Computed values

[r2SCAN] L21 Co₂TaAl, (110) surface plane: surface energy σ = 2.77 J m⁻²
[r2SCAN+rVV10] monoclinic Zn₅In₂Te₈ [P2], (011) surface plane: surface energy σ = 0.53 J m⁻²
[r2SCAN] monoclinic Sr₄V₄O₁₁ [Pm], (010) surface plane: surface energy σ = 1.08 J m⁻²
[r2SCAN] MgZnS2 [P-4m2], (100) surface: surface energy σ = 0.60 J m⁻²
[r2SCAN] tetragonal Nb₃B₂ [P4/mbm], (111) surface plane: surface energy σ = 3.17 J m⁻²
[r2SCAN] rhombohedral K₄ZnP₂ [R3̄m], (101̄7) surface plane: surface energy σ = 0.29 J m⁻²
[r2SCAN] Hf6Zn7 [R-3m], (20-25) surface: surface energy σ = 1.88 J m⁻²
[r2SCAN] monoclinic Rb₂CN₂ [C2/m], (110) surface plane: surface energy σ = 0.33 J m⁻²